DFT results

Calculations on Tl2Pd4EuCa (P-6m2, no. 187) with DFT-r2SCAN yield an unscreened plasma frequency of 4.43 eV, a r.m.s. Fermi speed of 5.61 ×10⁵ m/s, a ρ_0λ product of 15.3 ×10⁻¹⁶ Ω m², a smallest principal plasma frequency of 3.02 eV, a ħω_p (max) of 4.99 eV and a resistivity scaling figure of merit ρλ for the best axis of 12.1 ×10⁻¹⁶ Ω m². Calculations on Cr2CAs (R-3m) with DFT-r2SCAN yield an electric field gradient (EFG) V_zz at arsenic nuclei of -12.3 ×10²¹ V/m², an EFG asymmetry parameter η at the As site of 0.00, a magnitude of C_Q(As) of 92.5 MHz and a highest-frequency As NQR line of 46.3 MHz. With DFT-r2SCAN, we obtain for Cd2PdNd (Cmcm, no. 63) a mean Nd Bader volume of 21.4 Å³, a mean Pd Bader volume of 22.2 Å³ and a mean Cd Bader volume of 23.1 Å³. Calculations on RbNa4Ag3F12 (Im-3) with DFT-HSE06 yield a calculated single-spin-channel band gap of 4.05 eV. With DFT-r2SCAN, we obtain for AuPdRhY (Pmmm, no. 47) a mean imaginary part of the interband dielectric function from 800 to 2500 nm of 15. Calculations on Sc3ZrC2Te2 (P3m1) with DFT-r2SCAN yield a Sc 3d orbital occupancy per atom of 1.8, a Zr 4d orbital occupancy per atom of 2.9, a C 2p orbital occupancy per atom of 3.5, a centre of gravity of the occupied C 2p states with respect to the Fermi energy of -2.45 eV, a Te 5s orbital occupancy per atom of 1.7 and a centre of gravity of the occupied Te 5s states with respect to the Fermi energy of -12.00 eV. Calculations on NiAgLi2Cl6 (P1, no. 1) with r²SCAN+U shifted to the HSE06 gap yield a calculated blueshift of the absorption onset from the bandgap of 0.11 eV, a photon energy at which the direct absorption coefficient reaches 10 μm⁻¹ of 1.55 eV, an α_dir(589 nm) of 17 per μm and an ideal solar conversion efficiency of a 0.5 micron thick PV cell without phonon-assisted absorption of 29.8 %. Calculations on SnAlSbO6 (P-31c, no. 163) with DFT-r2SCAN yield an atomic volume of 10.7 A^3/atom.